Simulation summary

Fe3Al4 [C2/m]
functional: PBEsol
enthalpy of formation: -0.3 eV/atom

ordered Ga0.75Al0.25P0.25As0.75 [P3m1], (11-20)-oriented surface, 7.9 Å slab
functional: PET-OMAD-S (machine-learned potential)
surface formation energy: 0.7 J m-2

CaF2 [Fm-3m], K substituting for Ca, 25% K
functional: PBEsol+D3(BJ)
calculated widest band gap in the vicinity of the Fermi level: 7.114 eV
calculated HOMO-LUMO energy gap ΔE_HL: 0.000 eV
experiment: undoped CaF2 (fluorite, Fm-3m): band gap 12.0 eV

Fr2NiCl6 [Fm-3m], (110)-oriented surface, 10.9 Å slab
functional: HSE06
average nearest-neighbor distance: 2.539 Å
film thickness (nucleus to nucleus): 10.39 Å
minimum nearest-neighbour distance: 2.206 Å

Fe4CoAl [P4/mmm], point defect Al(Fe) (q = 0) (14-fold site), supercell size: 24 atoms, reference: pure elements
functional: PBEsol
energy of formation: -0.1 eV

MgIr4 [I4/m], (110)-oriented surface, 4.3 Å slab
functional: r2SCAN
calculated E_g: 0.0 eV

Ir3Si [I4/mcm], point defect Zn(Si), on 1 of 8 sublattice sites
functional: HSE06
DOS within ~0.4 eV of E_F: 0.421 states/eV per atom

ordered Mg0.5Cd0.5S0.25Te0.75 [Cm], (010)-oriented surface, 11.1 Å slab
functional: HISS
calculated direct band gap: 2.997 eV

LiF, point defect V(Li) (q = 0), 32-atom simulation cell
functional: PBEsol+D3(BJ)
net spin magnetization integrated over the cell: 0.999 μ_B
maximum local spin moment: 0.072 μ_B

Au7CdAg2 [C2/m]
functional: vdW-DF
remark: doubtful: it includes the strain energy of another functional's geometry
mixing enthalpy with respect to C2/m Au7Ag3 and C2/m Au7Cd3: -7.825 meV per atom

CeRuAsO [P4/nmm], (100)-oriented surface, 4.1 Å slab
functional: MS-B86bl
remark: doubtful: it includes the strain energy of another functional's geometry
surface formation energy: 1.3 J m-2

Pb2HgS2I2 [C2/m], (010)-oriented surface, 6.6 Å slab
functional: r2SCAN
CBM depth below vacuum: 3.7 eV

Al2Mo4W [R3m]
functional: r2SCAN
DOS within ~0.4 eV of E_F: 0.758 states/eV per atom
mixing enthalpy with respect to R-3m Al2W5 and R-3m Al2Mo5: -18.27 meV per atom

Y4Ir4Ga [C2/m], neutral Ir interstitial, 27-atom cell, from the pure elements
functional: PBEsol
energy of formation: 1.3 eV

Ta7Mo [R-3m], (11-20)-oriented surface, 11.5 Å slab
functional: PBEsol
DOS within ~0.2 eV of E_F: 1.176 states/eV per atom

tetragonal PbTiO3 [P4mm], Te substituting for Pb, 1 in 8
functional: r2SCAN+rVV10
substitution energy E_sub: 3.9 eV

Pb2SnS2Se [P-3m1], (11-20)-oriented surface, 8.4 Å slab
functional: PBEsol
surface formation energy: 0.3 J m-2

Cs2TeCl4Br2 [I4/mmm]
functional: rSCAN
remark: doubtful: it includes the strain energy of another functional's geometry
enthalpy of formation: -1.4 eV/atom

AgAu3Sn [C2/c], neutral Au-on-Sn antisite, 30-atom cell, from the pure elements
functional: r2SCAN
remark: doubtful: this method may have relaxed the cell to another structure than the given one
energy of formation: 0.1 eV

Sc2HfRu3 [P-3m1], neutral Ru vacancy (next to 4 Hf and 4 Sc), 36-atom cell, from the pure elements
functional: PET-MAD-S 1.6 (machine-learned potential)
energy of formation: 1.5 eV

Mg5Zr4, (101) film, about 8 Å thick ({103} on the underlying tetragonal axes), with In for the outermost Mg
functional: r2SCAN
work function: 3.9 eV

RbLiO [Pnma], point defect Se(O), on 1 of 8 sublattice sites
functional: HSE06
cell length a: 6.754 Å
length of lattice vector b: 3.585 Å
cell length c: 9.340 Å
average bond length at the dopant site (3 nearest neighbors): 2.449 Å
change in average atomic volume: 10.56 %

FeIn2Se4 [I-42m], (101) surface, 5.1 Å film
functional: HSE06
maximum local spin moment: 3.525 μ_B

CaTi2O4 [Cmcm], Sr substituting for Ca, 1 in 6
functional: HSE06
DOS within ~0.4 eV of E_F: 0.042 states/eV per atom

AgZnPS4 [I-4], (100)-oriented surface, 11.3 Å slab
functional: r2SCAN
average nearest-neighbor distance: 2.137 Å
film thickness (nucleus to nucleus): 11.53 Å
minimum nearest-neighbour distance: 1.972 Å

MgVO2 [I41/amd], point defect Sr(Mg), on 1 of 8 sublattice sites
functional: r2SCAN+SOC
net spin magnetization integrated over the cell: 0.000 μ_B
maximum local spin moment: 2.533 μ_B
largest magnitude of the atomic orbital moment μ_L: 0.024 μ_B

GeSi3C3Sn [Amm2]
functional: PET-OMat-S (machine-learned potential)
enthalpy of formation: 0.2 eV/atom

CsTlCu2Cl4 [I222]
functional: vdW-DF2
calculated direct band gap: 2.981 eV

BaRuV2O8 [P-3m1], point defect Mo(V), on 1 of 6 sublattice sites
functional: r2SCAN
cell length a: 5.547 Å
cell length c: 7.145 Å
average bond length at the dopant site (4 nearest neighbors): 1.766 Å
change in average atomic volume: 1.397 %

MoTe2 [P21/m]
functional: PBEsol+DMFT
maximum long-time d-shell magnetic moment in the paramagnetic phase: 0.090 μ_B
max. instantaneous d moment: 1.755 μ_B
quasiparticle mass renormalization: 1.065

VW4O12 [I4/mmm], neutral native vanadium interstitial, 34-atom simulation cell
functional: r2SCAN+D3(BJ)
DOS within ~0.4 eV of E_F: 0.308 states/eV per atom
spin polarization near E_F: 26.91 %
net spin magnetization integrated over the cell: 8.25 μ_B
maximum local spin moment: 2.362 μ_B

ordered Si3.5Ge2.5C [C2], point defect Sn(Si) (site 4 of 4), on 1 of 21 sublattice sites
functional: MS0
remark: doubtful: it includes the strain energy of another functional's geometry
substitution energy E_sub: 0.6 eV